Crystal  Method  Remark  Bond dissociation energy (BDE) at 0 K [eV]
the gas-phase dissociation VO(OH)3 → V(OH)3 + O  B2GP-PLYP-D3(BJ)//ωB97X-D3(BJ)  not checked against measurements  6.79